First-principles data

DFT (PBE) gives monoclinic Cu₇InO₄ (C2/m, #12) (+1% uniaxial strain along [001]) an average electron effective mass of 0.20 m_0.
AM05 predicts that trigonal Al₅As₆In (P3m1, #156) (+3.6% shear strain between [1-100] and [11-20]) has an average electron effective mass of 0.34 m_0.